Task: estimate the BEEF-vdW result for La replacing Sr in tetragonal intermetallic SrCuIn3 (I4mm) (1 in 5).
Answer: energy of substitution -0.26 eV

Q: What does GGA-PBEsol give for a neutral Si-on-Li antisite in Li2IrSi3 (P63/mmc) (36-atom cell, from the pure elements)?
A: The E_f is 1.54 eV.

Q: What does DFT-LDA give for hexagonal intermetallic Hf6GaBi2 (P-62m) (remark: doubtful: it includes the strain energy of another functional's geometry)?
A: The E_form is -0.32 eV/atom.

Q: What does HISS give for orthorhombic AlIn2NP2(010) (Imm2) (9.8 Å film)?
A: The ionization potential (IP) is 5.12 eV.